Calculated properties

When intermetallic Lu$_2$Ni$_2$In in Cmmm ((011) top surface, current along [100], single crystal with fully diffuse surfaces, with the a axis shorter than b) is calculated with r2SCAN + a Boltzmann size-effect model (remark: not checked against measurements; its bulk resistivity comes from a calculation that missed its lab check), the square-wire resistivity at 295 K (5 nm wide) is 19.4 μΩ cm, the square-wire resistivity at 295 K (10 nm wide) is 14.7 μΩ cm and the square-wire resistivity at 295 K (20 nm wide) is 12.4 μΩ cm.